Simulation summary

We ran r²SCAN+rVV10 on C16H10ClNO2 [P-1] and found that its energy above hull is 278 meV/atom, its cohesive energy is 5.38 eV/atom and its density is 1.53 g/cm³.
When Fe5Zn2Al intermetallic [I4/mmm] is calculated with r2SCAN meta-GGA, the magnetisation is 1.48 T and the spin polarisation at Fermi level is -50 %.
When Sc2TeSe [P6_3/mmc] is calculated with r2SCAN meta-GGA, the width of hyperbolic range is 0.00 eV and the mean interband ε2 from 800 to 2500 nm is 30.
We ran r2SCAN meta-GGA on Ta4CoB [P4/mcc] and found that its interband ε2 (0.5 eV) is 73, its interband ε2 (0.75 eV) is 51, its interband ε2 (1 eV) is 51, its interband ε2 (1.25 eV) is 41, its interband ε2 (1.5 eV) is 32 and its interband ε2 (2 eV) is 27.
When YAgGa6 intermetallic [P4/mmm] is calculated with r2SCAN meta-GGA, the interband ε2 (3 eV) is 21 and the interband ε2 (5 eV) is 5.3.
We ran r2SCAN meta-GGA on La2YSbO7 [Imma] and found that its energy above hull is 0.0 meV/atom, its cohesive energy is 6.32 eV/atom, its density is 6.19 g/cm³ and its formation energy with spin-orbit coupling is -3.193 eV/atom.
When Mg2Au8Ga intermetallic [Immm] is calculated with r2SCAN meta-GGA, the states at the Fermi level is 0.26 per eV per atom.
We ran r2SCAN meta-GGA on silver niobium oxide [R3c] and found that its field gradient Vzz (O) is -1.13 ×10²¹ V/m², its field gradient's asymmetry (O) is 0.51, its quadrupole coupling size (O) is 0.697 MHz and its highest NQR line (O) is 0.200 MHz.
We ran r2SCAN meta-GGA on ScMnRh2 [Fm-3m] and found that its site moments (Sc) is -0.14 μB, its site moments (Mn) is 3.96 μB and its site moments (Rh) is 0.42 μB.
When Ru2I5Cl [Amm2] is calculated with r²SCAN+rVV10, the resistivity times mean free path along worst axis is 904 ×10⁻¹⁶ Ω m².
We ran r2SCAN meta-GGA on Heusler Pd2MnAl [Fm-3m] and found that its colour CIELAB (L*) is 75, its colour CIELAB (a*) is 5, its colour CIELAB (b*) is 8 and its colour CIELAB (C*) is 10.
We ran r2SCAN meta-GGA on VIr7 intermetallic [Fm-3m] and found that its sizes of spin moments (with spin-orbit coupling, V) is 0.72 μB and its net spin moment (with spin-orbit coupling) is 0.40 μB per formula unit.
When LaYRh2 intermetallic [P4/mmm] is calculated with r2SCAN meta-GGA, the mean Bader charge (La) is 1.30 e, the mean Bader charge (Y) is 1.63 e and the mean Bader charge (Rh) is -1.47 e.
We ran r2SCAN meta-GGA on Ti5FeCo6 [Immm] and found that its bulk modulus is 167 GPa.
When sodium thallium chloride (Na3TlCl6) [C2] is calculated with r²SCAN+rVV10, the electron density of states mass is 1.2 m_e, the effective density of conduction states at 300 K is 3.4e+19 per cm³, the distance to the next conduction band is 4.14 eV, the hole mass is 3.0 m_e, the hole density of states mass is 3.8 m_e and the effective density of valence states at 300 K is 1.9e+20 per cm³.
When Ca2Mg3In intermetallic [R-3m] is calculated with r2SCAN meta-GGA, the permittivity at 633 nm (ε1) is -14 and the permittivity at 633 nm (ε2) is 10.